DFT results

monoclinic BFSe (P21/m)
functional: r2SCAN+rVV10
m_e*: 0.44 m_0

monoclinic Dy2Li3S6Sm (C2/m)
functional: r²SCAN
m_e*: 0.47 m_0

trigonal AcHfO6U (P-31c)
functional: r2SCAN+U
m_e*: 6.70 m_0

cubic CaCs4F12Pb3 (Im-3m)
functional: r²SCAN
m_e*: 0.59 m_0

orthorhombic manganese tellurite (Pnma)
functional: r2SCAN+U
m_e*: 0.97 m_0

FrK4Br5 (Immm)
functional: r2SCAN+rVV10
m_e*: 0.39 m_0

monoclinic C12H14N2O2S (P21)
functional: r2SCAN+rVV10
m_e*: 2.40 m_0

monoclinic rhodium diarsenide (P21/c)
functional: r²SCAN
m_e*: 0.39 m_0